First-principles data

monoclinic HfO2 in P21/c, Au on Hf's site, net spin 0 μB at charge -3 and 1 μB at charge -4; HSE06 (remark: it has rearranged away from the named sites; one charge is never the lowest (negative U); the host also self-traps holes; such energies were too low in their lab check); vertical emission energy if radiative (hole capture at charge -4) 3.54 eV